Task: estimate the r2SCAN result for the (11-1) surface of Ba8Ni6N7 (space group C2/c) (ending in half a plane of Ba over BaNi and N).
Answer: m_loc of the uppermost Ni sites 0.14 μB

Q: What does HSE06 give for the (110) surface of BaMn3(PO4)3 (space group Imma) (ending in half a plane of Mn over O, from the bulk band edges)?
A: The E_vac − E_CBM is 5.00 eV.

Q: What does r2SCAN give for tetragonal BiMnSnO₆ (space group P4₂nm)?
A: The cell volume per atom is 12.0 Å3/atom.

Task: estimate the DD-RSH-CAM result for C vacancy in C6H4CsNO3 (space group P21/c) (site 4e at 0.49 0.0 0.66).
Answer: (+/0) CTL above the VBM 2.02 eV and (+/0) CTL below the CBM 3.55 eV